The metal with the most spin at an O vacancy holding one H (charge 0; with one electron trapped on metals) in a-Ga-Zn-O (cation ratio Ga:Zn = 5:1) was studied in LAK on r2SCAN geometries (remark: not checked against measurements; a learned potential made the glass; the isotropic part lacks core polarization; such forms are almost never the stable ones; some sites may ionize in a larger cell; some sites aren't minima in HSE06), where its isotropic ⁶⁹Ga hyperfine coupling (mean over 21 sites where that is Ga) equals 2313 MHz, its isotropic ⁶⁹Ga hyperfine coupling (lowest of 21 sites where that is Ga) equals 958 MHz, its isotropic ⁶⁹Ga hyperfine coupling (highest of 21 sites where that is Ga) equals 5034 MHz, its scatter (1σ) of the isotropic ⁶⁹Ga hyperfine coupling (over 21 sites where that is Ga) equals 1219 MHz, its isotropic ⁶⁹Ga hyperfine coupling (mean over the 13 sites where it's bonded to 3 O) equals 2280 MHz and its isotropic ⁶⁹Ga hyperfine coupling (mean over the 4 sites where it's bonded to 3 O and 1 H) equals 2224 MHz. Within B3LYP-D4/C-PCM, the second transition state in the aqueous cleavage of the Si-O bond of SiF2-O in the ring SiF2O(SiH2O)4 (a cluster model of SiO2) by HF (3 further explicit waters, etchant at 1 mol/L, associative path; at this point: Si-O breaks and H transfer) is found to have a d(Si–O) for the bond to the leaving group of 2.267 Å and an imag. freq. (abs. value) of 133 cm-1. the aqueous cleavage of the Si-C bond of Si(OH)3-CH2SiH3 (a cluster model of SiC or SiCO) by acid hydrolysis with H3O⁺ (3 further explicit waters, etchant at 1 mol/L, dissociative path) was studied in ωB97M-V/SMD//B3LYP-D4 (remark: this method missed its lab check; probably too high, as the hydronium must stay beside the bond), where its overall free-energy barrier ΔG‡ (25 °C, largest climb from the reactants or any earlier minimum) equals 164.3 kJ/mol, its log10 of the pseudo-first-order Eyring rate constant per bond in s⁻¹ at 25 °C and 1 mol/L etchant equals -16.0 and its base-10 logarithm of the second-order rate constant per bond in L/(mol·s) from the Eyring equation at 25 °C and infinite dilution equals -16.0. Within a collision-limit estimate on r2SCAN-D4//PBE0-D3(BJ), the gas-phase reaction ZnCl(O2CH) → ZnCl + O2CH (remark: not checked against measurements) is found to have a maximum possible log10 k∞ at 200 °C, k∞ in s⁻¹ of -24.2, a maximum possible log10 k∞ at 300 °C, k∞ in s⁻¹ of -16.8 and a maximum possible log10 k∞ at 400 °C, k∞ in s⁻¹ of -11.5. Within LAK on r2SCAN geometries, an O atom (bonded to 3 In and 1 Zn; 3.68 Å from the defect) at interstitial H (charge +1; as a hydroxyl; nearest metals In at 2.5 Å, In at 2.7 Å, In at 2.7 Å, Zn at 2.7 Å and Ga at 2.7 Å) in amorphous InGaZnO₄ generated with a cooling rate of 3 K/ps (remark: such values missed their lab check; a learned potential made the glass) is found to have an oxygen-17 quadrupolar coupling C_Q of -2.47 MHz. Within PBE0-D3(BJ)//ωB97X-D3(BJ), the splitting of a free WFCl₅ molecule into neutral WFCl₄ and Cl fragments (remark: not checked against measurements) is found to have a bond strength (BDE, 0 K) of 2.27 eV. Within r2SCAN+rVV10, one NH3 molecule in amorphous Si₄₆N₃₂C₂₆H₂₈ (SiCN:H, [H] = 21 at.%) (at one cell's bottleneck, in a ring of 9 Si, 4 C and 5 N atoms, centred 1.39 Å from the nearest atom of the undisturbed glass, closest contact H to H 1.69 Å) (remark: the glass is a bond-switching model; for the intact gas, which may also react with the glass) is found to have a jump length across the barrier of 5.2 Å, a largest net atomic displacement in the glass network on barrier crossing of 0.8 Å, an activation energy for that single hop out of the shallower well (coarser computational settings) of 1.56 eV and a saddle-point energy of that single hop relative to its lower-energy endpoint (lower-precision settings) of 2.31 eV. Within rev-vdW-DF2//r2SCAN+rVV10, the removal of one surface atom as H2O(g) on α-cristobalite SiO2(101) with 4.9 single silanols per nm², after adsorbing 0.6 HF per nm² (1.63 nm² cell) (remark: not checked against measurements; an upper bound) is found to have a minimum removal energy over the sites sampled, any ligands coming from the surface of 0.64 eV.